{"compound": "LaPt3Si", "space_group": "No. 25", "method": "r2SCAN", "average DOS within approximately ±0.4 eV of the Fermi level [states/eV per atom]": 0.487}
{"compound": "RhTe2", "space_group": "Pa-3", "method": "LDA", "average DOS within approximately ±0.4 eV of the Fermi level [states/eV per atom]": 0.638}
{"compound": "FeCoB2", "space_group": "I-4m2", "system": "Cu substituting for Co, 25% Cu", "method": "PBEsol", "average DOS within approximately ±0.4 eV of the Fermi level [states/eV per atom]": 0.537, "spin polarization ratio near the Fermi energy [%]": -37.65, "total spin magnetic moment of the cell [μB]": 4.497, "highest spin magnetic moment among all atomic sites [μB]": 1.141}
{"compound": "LaY2S3", "space_group": "Immm", "method": "PBE", "average DOS within approximately ±0.4 eV of the Fermi level [states/eV per atom]": 0.499, "direction-averaged Drude plasma frequency [eV]": 5.818, "orientation-averaged ρλ product [10⁻¹⁶ Ω m²]": 11.34, "enthalpy of mixing ΔH_mix from the Fm-3m end members LaS and YS [meV atom⁻¹]": 15.28}
{"compound": "SnGe3", "space_group": "P63mc", "method": "PBEsol", "average DOS within approximately ±0.4 eV of the Fermi level [states/eV per atom]": 0.110}
{"compound": "HfZrAlN3", "space_group": "No. 5", "method": "PBEsol", "average DOS within approximately ±0.4 eV of the Fermi level [states/eV per atom]": 0.245}
{"compound": "Hf3Zr2N5", "space_group": "C2/m", "system": "C substituting for N (site 2 of 3), 1 in 15", "method": "PBE", "average DOS within approximately ±0.4 eV of the Fermi level [states/eV per atom]": 0.293}
{"compound": "PbGe", "space_group": "No. 216", "system": "substitutional Al impurity at the Pb site, 6.25% Al-doped", "method": "PBEsol", "average DOS within approximately ±0.4 eV of the Fermi level [states/eV per atom]": 0.178}
{"compound": "Ta2Nb2AsP3", "space_group": "No. 8", "system": "substitutional Mo impurity at the Ta site (site 2 of 4), 25% Mo-doped", "method": "PBEsol", "average DOS within approximately ±0.4 eV of the Fermi level [states/eV per atom]": 0.283}
{"compound": "HfTaNb2N4", "space_group": "No. 156", "system": "neutral Ta-on-Nb antisite defect (site 1 of 2), supercell of 32 atoms", "method": "r²SCAN+rVV10", "average DOS within approximately ±0.4 eV of the Fermi level [states/eV per atom]": 0.228}
{"compound": "InSnO3Br", "space_group": "No. 47", "system": "substitutional Ga impurity at the Sn site, 1 out of 4", "method": "PBEsol", "average DOS within approximately ±0.4 eV of the Fermi level [states/eV per atom]": 0.277}
{"compound": "PbSiGe2", "space_group": "No. 8", "method": "PBEsol", "average DOS within approximately ±0.4 eV of the Fermi level [states/eV per atom]": 0.133}